α-OsP4: calculated and measured properties

Density
- calculated, r2SCAN+rVV10: 6.76 g/cm³
- calculated, DFT (r2SCAN): 6.72 g/cm³
- calculated, hybrid DFT (HSE06): 6.814 g/cm³
- calculated, DFT-PBEsol: 6.813 g/cm³
- expt.: 6.78 g/cm³ (r (CdP4 type), 298 K, X-ray density)

Band gap
- calculated, HSE06@PBE: 1.24 eV
- calculated, DFT-PBEsol: 0.53 eV
- calculated, DFT (LDA): 0.50 eV
- calculated, MVS: 1.00 eV
- calculated, GLLB-SC: 1.20 eV
- calculated, HISS: 1.63 eV
- calculated, DFT (r2SCAN): 0.83 eV
- calculated, r2SCAN+SOC: 0.86 eV
- calculated, r2SCAN+rVV10: 0.81 eV
- calculated, evGW0: 1.17 eV
- calculated, hybrid DFT (HSE06): 1.27 eV
- expt.: 0.4 eV (r, CdP4 type, powder, 300 to 500 K, thermal gap, twice the resistivity activation energy, resistivity vs temperature)